r2SCAN run on ordered Rb0.5Li0.5BO2 (P21) finished: r2SCAN-calculated ε_inf = 2.41
r2SCAN run on TiBe2La2O7 (C2/c) finished: r2SCAN-calculated ε_inf = 4.64
r2SCAN run on LuOF (P4/nmm) finished: r2SCAN-calculated ε_inf = 3.28
r2SCAN run on RbOCN (R3m) finished: r2SCAN-calculated ε_inf = 1.99
r2SCAN run on In2MgS4 (I-4) finished: r2SCAN-calculated ε_inf = 4.85
r2SCAN run on ordered In0.75Ga0.25Br (Pmm2) finished: r2SCAN-calculated ε_inf = 7.52
r2SCAN run on LaRhS3 (Pnma) finished: r2SCAN-calculated ε_inf = 12.59
r2SCAN run on ZnK2SiTe4 (C2) finished: r2SCAN-calculated ε_inf = 5.26